Simulation summary

[r2SCAN+rVV10 shifted to the HSE06 gap] monoclinic C₈H₁₄Cu₂N₆O₅ (C2/c): n(0) = 1.72, ε∞ = 2.97, refractive index n (λ = 589 nm) = 1.76, long-wavelength Δn = 0.392, 589 nm birefringence = 0.452, V-number = 23
[DFT-HSE06] cubic lithium iodide (Fm3̄m): calculated smallest direct gap = 5.39 eV, calculated band gap with SOC = 4.94 eV, calculated direct band gap with SOC = 5.01 eV [measured: band gap 6.1 eV (NaCl structure), band gap 6.0 eV]
[DFT-r2SCAN] K2Zr(NH2)6 (R-3c): mean K Bader volume = 19.6 Å^3, mean Zr Bader volume = 10.8 Å^3, mean N Bader volume = 17.3 Å^3, mean H Bader volume = 3.8 Å^3
[r2SCAN+rVV10] monoclinic GeIrSe₄ (C2/m): stiffness coefficient c44 = 46.6 GPa, stiffness coefficient c55 = 9.7 GPa, stiffness coefficient c66 = 8.9 GPa, stiffness coefficient c15 = 5.5 GPa, stiffness coefficient c25 = -7.6 GPa, stiffness coefficient c35 = -22.7 GPa
[DFT-r2SCAN] orthorhombic BaAuGa₂Sn (Imm2): Au–Ga nearest-neighbor distance = 2.58 Å, Au–Sn nearest-neighbor distance = 2.77 Å, Ba–Ga nearest-neighbor distance = 3.51 Å
[r2SCAN+rVV10 shifted to the HSE06 gap] C9H7ClN2S2 (P21): index of refraction at 589 nm along a principal axis tilted 21° from a = 1.77, refractive index at 589 nm at 34° to the c axis = 2.47, index of refraction along b at a wavelength of 589 nm = 2.78
[r2SCAN+rVV10] monoclinic Cs₃Pb₂NpS₆ (C2/m): enthalpy of formation = -1.29 eV per atom
[DFT-r2SCAN] orthorhombic CaCr₂S₄ (Imma): stiffness coefficient c11 = 151 GPa, stiffness coefficient c12 = 49.0 GPa, stiffness coefficient c13 = 25.9 GPa, stiffness coefficient c22 = 119 GPa, stiffness coefficient c23 = 28.9 GPa, stiffness coefficient c33 = 176 GPa
[DFT-r2SCAN] hexagonal Mg₄Pt₂InAl (P6̄m2): total DOS at the Fermi energy calculated with SOC = 0.29 per eV per atom
[DFT-r2SCAN] tetragonal MgCr₂Ir₃ (P4/mmm): magnitude of the Cr spin magnetic moment with spin-orbit coupling = 2.49 Bohr magnetons
[DFT-r2SCAN] IrCuGe4 (I4/mcm): absorption cross section per unit volume of a small sphere in water from 400 to 700 nm = 9.2 μm²/μm³, absorption cross section per unit volume of a small sphere in water from 700 to 1350 nm = 3.0 μm²/μm³
[r2SCAN+rVV10] Bi6AtO12 (R-3): magnetic moment per atom = 0.05 μB/atom
[r2SCAN+rVV10] SrSb2S4 (Cc): enthalpy of formation = -0.90 eV per atom
[DFT-r2SCAN] cubic CaAu₂Bi (Fm3̄m): R(450 nm) = 63 %, R(550 nm) = 58 %, R(633 nm) = 67 %, R(650 nm) = 69 %
[DFT-r2SCAN] Sc2ZrAu4Zn2 (Amm2): EFG Vzz (Sc) = -1.35 ×10²¹ V/m², asymmetry parameter η of the Sc EFG tensor = 0.71, magnitude of the Sc quadrupole coupling constant = 7.18 MHz, max. NQR freq. (Sc) = 1.46 MHz, EFG Vzz (Zr) = -1.72 ×10²¹ V/m², asymmetry parameter η of the Zr EFG tensor = 0.00
[DFT-r2SCAN] tetragonal LiCoGe (P4/nmm): absorption cross section per unit volume of a small sphere in water from 400 to 700 nm = 17 μm²/μm³, absorption cross section per unit volume of a small sphere in water from 700 to 1350 nm = 4.0 μm²/μm³